DFT results

We ran DFT (r2SCAN) on an O atom (bonded to 1 In, 1 Ga and 1 Zn; 2.67 Å from the defect) at an O vacancy holding one H (charge -1; as H on metal; the missing O was bonded to 2 In and 2 Zn; nearest metals Zn at 1.7 Å, Zn at 1.9 Å, In at 2.7 Å, In at 2.7 Å and Ga at 3.2 Å) in a-InGaZnO4 (cooling rate 270 K/ps) (remark: not checked against measurements; a learned potential made the glass; metals trap two of the electrons, and in HSE06 such forms are almost never as stable as charge +1; includes a lasting rearrangement of the glass; without the cell's charged background, about 0.2 eV higher per unit of positive charge; with the core hole its sign may differ) and found that its O 1s binding energy shift in the initial-state approximation, relative to the O mean in the pristine film is -0.10 eV and its initial-state O 1s core-level binding energy shift relative to the same atom in the defect-free structure is 0.41 eV.

We ran scalar-relativistic MP2 on an isolated pair of neutral He and Cs atoms (lowest electronic state found, relative to the separate atoms) (remark: not checked against measurements) and found that its interatomic potential energy U(r) at r = 1.5 Å is 7.053 eV, its interatomic potential energy U(r) at r = 1.6 Å is 5.154 eV, its interatomic potential energy U(r) at r = 1.8 Å is 2.714 eV, its interatomic potential energy U(r) at r = 2 Å is 1.419 eV, its interatomic potential energy U(r) at r = 2.2 Å is 0.754 eV and its interatomic potential energy U(r) at r = 2.4 Å is 0.420 eV.

When gaseous MoO2(NH2)2 (name: diamidodioxomolybdenum) is calculated with binary-encounter-Bethe (BEB) theory on Hartree-Fock orbitals with an ωB97M-V threshold (remark: not checked against measurements; Hartree-Fock's electronic state may differ from DFT's), the maximum total electron-impact ionization cross section is 11.2 Å² and the electron energy at the peak of the ionisation cross section is 90 eV.

When antipolar orthorhombic (Pbca) HfO2 with Ta on 6.25% of the cation sites and N on 3.12% of the anion sites (stress-free, one quasi-random Hf30Ta2O62N2 cell) is calculated with DFT (r2SCAN) (remark: not checked against measurements), the short lattice constant of the pseudocubic cell is 4.999 Å, the second-longest pseudocubic lattice parameter is 5.061 Å and the largest of the three pseudocubic cell lengths is 5.222 Å.

When zb-Al0.75Sc0.25N:In with In on 8.33% of cation sites (stress-free, Al32Sc12In4N48 SQS supercell, one configuration) is calculated with DFT-PBEsol (remark: not checked against measurements), the ΔE vs. wurtzite (B4) is 83.4 meV per formula unit.

When polar orthorhombic (Pca21) Hf0.5Zr0.5O2 ((001) film at 0% biaxial strain, one quasi-random Hf16Zr16O64 cell) is calculated with r2SCAN+rVV10, the crystal volume per cation-sublattice site is 33.49 Å³, the ⟨δ_polar⟩ of the anions from fluorite sites is 0.288 Å and the σ_in-plane, mean (+ tensile, − compressive) is 0.0 GPa.

When polar orthorhombic (Pca21) Hf0.5Zr0.5O2 with Y on 6.25% of the cation sites and compensating vacancies on 1.56% of the O sites ((001) film with ε_xx = ε_yy = +2% in the film plane, one Hf15Zr15Y2O63 SQS supercell, homogeneous reversal, former spacer layers carrying the polarization afterwards and former polar layers acting as spacers) is calculated with HSE06 on r2SCAN+rVV10 geometries (remark: not checked against measurements; the path passes a structure below both polar states; probably an upper bound; may be too low, as this method's own top may lie elsewhere), the switching barrier E_b is 7.2 meV per formula unit.

We ran HSE06 ΔSCF on r2SCAN+rVV10 geometries on a C atom (in C11H25HfN3; bonded to 3 H and N; 3.5 Å above the adsorbate-free surface's top heavy atom) of reacted HfCp(NMe2)3 (turned into C11H25HfN3 (with H2 from the slab, on O)) on hydroxylated α-quartz SiO2(0001) (9.7 geminal OH/nm²) (areal coverage of 0.70 per square nanometer) (remark: its lab check passed, but had no case like this; other products may be lower) and found that its C 1s XPS binding energy referred to the vacuum level of the surface before adsorption and calibrated to a single measured peak is 292.41 eV.

When the reactant complex of the gas-phase oxidative addition Rh(CH2CHCH2)(CO) + HI → RhH(CH2CHCH2)I(CO) (singlet) is calculated with ωB97X-D3(BJ), the length of the I–H bond that is cleaved in the reaction is 1.62 Å, the MBO of the I–H bond that breaks in the reaction is 0.95, the Rh-I bond distance (bond that forms during the reaction) is 2.59 Å, the Mayer bond index of the Rh-I bond that the reaction creates is 0.49, the Rh-H bond distance (bond that forms during the reaction) is 3.41 Å and the Mayer bond index of the Rh-H bond that the reaction creates is 0.00.

When (dimethylamino)trimethylsilane adsorbed on bare TiN(100) surface (slab cell with a surface area of 1.16 nm²) is calculated with rev-vdW-DF2//r2SCAN+rVV10 (remark: not checked against measurements), the adsorption energy of the intact molecule, negative when bound is -0.98 eV.

When the band of the bend of NH bonded to two Si (the highest in wavenumber of 3 such; one mode per cell) at the reacting site after the step Mo(CO)6 → Mo(CO)5* + CO on NH2/NH-terminated β-Si3N4(0001) (6.0 NH2 nm⁻², 6.0 NH nm⁻²) (A_cell = 1.5 nm²) is calculated with DFT-PBEsol (remark: such values missed their lab check in r2SCAN+rVV10; the product may have lower forms), the harmonic vibrational wavenumber ν̃ is 1139 cm^-1.

When interstitial W in monoclinic HfO2 (space group P21/c) (in the lowest form on its migration path) is calculated with hybrid DFT (HSE06) (remark: a rival form or path lies close; not checked against measurements), the min eig(P_ij), elastic dipole tensor, q = +2, E_F − E_VBM = 0 (positive for expansion) is 8.8 eV, the elastic dipole tensor, middle principal component, q = +2, E_F at VBM, positive if the defect expands the lattice is 21.8 eV and the highest principal component of the elastic dipole tensor, P_max (charge state +2, Fermi level at the valence band maximum, positive for expansion of the host) is 22.8 eV.

When Si_2O≡Si dangling bond near the interface in Si(001)/SiO2/ZrO2 (depth 0.5 Å in the Si, lower (001) face against SiO2, interface 4) is calculated with DFT (r2SCAN) (remark: one site in one model; shallow levels aren't counted), the charge state of lowest formation energy over the whole Si band gap is 0.00 e.

We ran r2SCAN with spin–orbit coupling on CsCl-type GaIr (cell and coordinates from the r²SCAN meta-GGA) and found that its ρ₀λ product (constant mean free path approximation) is 18.5 ×10⁻¹⁶ Ω m².

When the gas-phase dissociation GeMe2(tBu) → GeMe(tBu) + CH3 is calculated with PBE0-D3(BJ)//ωB97X-D3(BJ) (remark: not checked against measurements), the bond dissociation energy at 0 K is 2.19 eV.

As measured, Al2Ca (Fd-3m) has a = 8.04 Å (C15 (Cu2Mg type), diffraction). When C15 Al2Ca (space group Fd-3m) is calculated with DFT (r2SCAN), the length of lattice vector a is 7.983 Å.

When the gas-phase dissociative ionization e⁻ + Hf(OH)4 → Hf(OH)3 + OH⁺ + 2 e⁻ is calculated with B2GP-PLYP-D3(BJ)//ωB97X-D3(BJ) (remark: not checked against measurements), the thermodynamic energy threshold E_thr at 0 K is 18.59 eV.

When a H_i-Mg_Al pair in α-Al2O3 (charge +1, spin 1/2, about C1 symmetry, nucleus: Al with 6 O at 1.83 to 1.99 Å, 1.88 Å from the atom with the most spin) is calculated with r2SCAN on HSE06 geometries (remark: this charge is never the stable one), the quadrupole coupling constant C_Q(²⁷Al) is -2.36 MHz and the site spin magnetisation (Voronoi-cell integration) is -0.008 electrons.

We ran RPBE on the Nb_Co defect in alpha-Co (remark: this method missed its lab check) and found that its lowest eigenvalue of the elastic dipole tensor (positive for lattice expansion) is 7.2 eV, its second-largest principal component of the elastic dipole tensor (positive if the defect expands the lattice) is 7.3 eV and its maximum eigenvalue of the elastic dipole tensor P_ij (positive = expansive) is 7.3 eV.

When As_W in the outermost atomic layer of W(110) is calculated with RPBE on rescaled rev-vdW-DF2 geometries (remark: the same calculation in rev-vdW-DF2 missed its lab check on pure metals), the substitutional impurity formation energy (μ_As set by gaseous AsH3 minus 3/2 H2, μ_W by bulk solid W) is -1.48 eV and the energy of segregation from the corresponding site 4.4 Å deep to this site (negative if favorable) is -2.84 eV.

When a Zn atom (bonded to 5 O; 2.73 Å from the defect) at interstitial H (charge -1; as a hydroxyl; nearest metals Zn at 2.3 Å, Zn at 2.4 Å, Ga at 2.4 Å, Zn at 2.7 Å and Zn at 2.9 Å) in a-InGaZnO (In:Ga:Zn = 1:3:6) is calculated with DFT (r2SCAN) (remark: such values missed their lab check; a learned potential made the glass; metals trap two of the electrons, and in HSE06 such forms are almost never as stable as charge +1), the C_Q (e²qQ/h) of ⁶⁷Zn is 24.5 MHz and the asymmetry parameter η of the electric field gradient tensor is 0.52.

When the band of the bend of GeH bonded to three Si (2 modes per cell) at the reacting site before the step H* + H* → H2(g) (at neighbouring atoms of two dimers in one row (Si-H and Ge-H)) on otherwise clean Si(001)-2×1 (2.4 nm² cell) is calculated with r2SCAN+rVV10, the intensity-weighted mean harmonic frequency is 563 cm^-1 and the harmonic wavenumber after deuteration (H → D) is 401 cm^-1.

We ran B2GP-PLYP-D3(BJ)//ωB97X-D3(BJ) on the gas-phase dissociative electron attachment e⁻ + Sn(dmamp)2 → Sn(dmamp) + dmamp⁻ (dmamp: 1-dimethylamino-2-methyl-2-propoxo) (remark: not checked against measurements) and found that its thermodynamic energy threshold E_thr at 0 K is 2.16 eV.

We ran ωB97X-D3(BJ) on gaseous Ga(iPr)2⁺ (singlet, cation of: diisopropylgallium) and found that its zero-point energy is 5.107 eV.

We ran ωB97M-V//ωB97X-D3(BJ) on PtBr3⁻(g) → PtBr2⁻(g) + Br(g) (remark: not checked against measurements) and found that its ΔE_diss(0 K) is 1.94 eV.

We ran transition-state theory on rev-vdW-DF2//r2SCAN+rVV10 on the reaction HfCp(NMe2)3 → Hf(C5H5)(NMe2)2* + NMe2* (HfCp(NMe2)3 = (cyclopentadienyl)tris(dimethylamido)hafnium) at a full inhibitor layer of bis(dimethylamino)dimethylsilane (bound by SiMe2(NMe2)2 → SiC6H17N2* + ½ H2; 1.9 per nm²) on bare (0001) face of ruthenium (at a gas pressure of 10 Pa, in a 1.57 nm² simulation cell) (remark: not checked against measurements; a product has no bond to the surface, and might desorb; an unconfirmed saddle; the inhibitors move aside, over an unknown barrier; the product can fall back, so it assumes a further step that takes 1 s; with estimated vibrations) and found that its log10(r_net / s⁻¹) per site at 150 °C, competing reactions neglected is -33.5, its log10(r_net / s⁻¹) per site at 250 °C, competing reactions neglected is -29.0 and its log10(r_net / s⁻¹) per site at 350 °C, competing reactions neglected is -27.5.

When an In atom (bonded to 4 O at 1.98 to 2.12 Å) in a-In-Ga-O (cation ratio In:Ga = 3:1) (defect-free, melt-quenched sample 2) is calculated with HSE06 on r2SCAN geometries (remark: such values missed their lab check, which had only other elements; a learned potential made the glass), the QCC C_Q for In-115 is -350 MHz.

We ran HISS on a regular Si-O bond near the interface of orthorhombic Hf0.5Zr0.5O2(100) on amorphous SiO2 (0.6 Å into the amorphous SiO2 from interface 1, total charge 0, reaction: among the atoms of Si-O + H2O, a step that breaks Hf-O, Hf-O and O-H and forms Hf-O and O-H) (remark: one path at one site in one model; not checked against measurements) and found that its IS energy referenced to the separated reactants, neutral site and gas-phase H2O is -0.95 eV and its energy change from the isolated neutral site and gaseous H2O to the final state is 0.58 eV.

We ran ωB97M-V/SMD//B3LYP-D4 with 12 explicit outer waters and a learned potential's vibrations on the aqueous conversion of [CoCl3(OH)(H2O)2]⁻ (octahedral, singlet) to [CoCl3(OH)(H2O)]⁻ (trigonal bipyramidal, quintet) (balanced by liquid water) (remark: not checked against measurements; unsure by about 10 kJ/mol) and found that its standard Gibbs free energy change at 25 °C is 14.0 kJ/mol.

We ran DFT-PBEsol on Ni on Al's site at the 1/2⟨110⟩ edge dislocation in Al (space group Fm-3m) (Burgers vector 1/2⟨110⟩, line along ⟨112⟩, glide plane (111), one defect per 9.8 Å of line) and found that its distance between Ni and its closest neighboring atom at the core is 2.54 Å, its Löwdin Q(Ni), core site is 0.60 e, its core-centre distance of the minimum-energy site is 3.7 Å and its percentage excess in Voronoi volume at its preferred site in the pristine core is -2.0 %.

We ran PBEsol ΔSCF on r2SCAN+rVV10 geometries on an O atom (bonded to C; one of 2 alike) of intact adsorbed CoCp(CO)2 on bare Pnma-NiSi(010) (shortest cell edge along b) (areal coverage of 0.89 per square nanometer) (remark: its lab check passed, but had no case like this; the thin slab distorts; the surface is metastable, as it has a lower form; partly dissociated, with a bond stretched by over 18%; a bond of the surface opens) and found that its E_B(O 1s) (E_F = 0, calibrated to one experimental line) is 531.48 eV.

We ran r2SCAN-D4//PBE0-D3(BJ) on the gas-phase reaction InBr3(AsH3) → InBr3 + AsH3 (remark: this method missed its lab check) and found that its BDE at 298 K is 49.1 kJ/mol.